With vdW-DF3-opt1, we obtain for Ga₂AlBN₄ (P6̄m2, No. 187) an electron band mass of 0.33 mₑ. Calculations on C₁₁H₂₀N₂Te₃ (P1, No. 1) with r2SCAN+D3(BJ) (remark: doubtful) yield an electron band mass of 3.78 mₑ. In the lab, RbCl (phase not stated) shows an electron mass of 1.03 m_e (polaron mass, at 5 K or lower, cyclotron resonance). Calculations on RbCl (R3m, No. 160) with SOGGA yield an electron band mass of 0.43 mₑ. With LDA, we obtain for C₂H₈N₆NiS₂ (P2₁/c, No. 14) (at a pressure of 4 GPa) (remark: doubtful) an electron band mass of 2.30 mₑ. Calculations on CdSiP2 (I-42d) (+0.75% biaxial strain in the (001) plane) with LDA yield an electron band mass of 0.34 mₑ. With r2SCAN+D3(BJ), we obtain for CI₃F₃Si (C2/m, No. 12) an electron band mass of 1.14 mₑ. Calculations on CsCdAlP₂ (C2/m, No. 12) with WC yield an electron band mass of 0.19 mₑ. With r2SCAN, we obtain for Zn3Se2Te (I-4m2) (+3% uniaxial strain along [100]) an electron band mass of 0.12 mₑ. Calculations on NaLiB₂C₂ (P6̄m2, No. 187) ([0001] axis strained uniaxially by +1%) with MS2 yield an electron band mass of 1.15 mₑ. With rVV10, we obtain for C₁₈H₁₀Cl₂O₂S₂ (P2₁/c, No. 14) an electron band mass of 1.56 mₑ. With PBEsol, we obtain for MgCd2WN4 (I-42m) an electron band mass of 0.53 mₑ. Calculations on LiNbFeSn (F4̄3m, No. 216) with MS2 yield an electron band mass of 0.44 mₑ. With AM05+U, we obtain for LiCaBN2 (I-4m2) an electron band mass of 0.55 mₑ. Calculations on K2NiF4-type Ca₂GeO₄ (biaxially strained by -0.75% in the (001) plane) with LDA yield an electron band mass of 0.46 mₑ. Calculations on BiSbO₄ (I4₁/amd, No. 141) with LAK (remark: doubtful) yield an electron band mass of 1.34 mₑ. With PBEsol, we obtain for K₂Ga₂As₃ (P2₁/c, No. 14) ([100] axis strained uniaxially by +1.5%) an electron band mass of 0.16 mₑ. With r2SCAN+D3(BJ), we obtain for C3H3BrN2O3 (P21/m) (+1% biaxial strain in the (100) plane, other dimensions held) an electron band mass of 4.66 mₑ. With WC, we obtain for AgHF₂ (P6₃/mmc, No. 194) (biaxially strained by +2.4% in the (0001) plane) an electron band mass of 0.59 mₑ. Calculations on C₆Cl₄S₄ (P2₁/c, No. 14) with HSE06+D3(BJ) yield an electron band mass of 1.34 mₑ. Calculations on C₇H₄BrNS (P2₁, No. 4) (at a pressure of 3 GPa) with r2SCAN+D3(BJ) yield an electron band mass of 1.54 mₑ. With HSE06, we obtain for RbAlP (C2/m, No. 12) ([010] axis strained uniaxially by -1.6%) an electron band mass of 0.46 mₑ. With LDA, we obtain for C₂H₆Hg (P2₁/c, No. 14) (at a pressure of 1 GPa) (remark: doubtful) an electron band mass of 1.37 mₑ. Calculations on Sr₃Al₂O₆ (I4/mmm, No. 139) (biaxially strained by +1.2% in the (100) plane) with PBEsol yield an electron band mass of 0.53 mₑ. With LAK, we obtain for Bi₂YS₄Cl (C2/m, No. 12) (keeping the Bi₂InS₄Cl lattice) an electron band mass of 0.32 mₑ.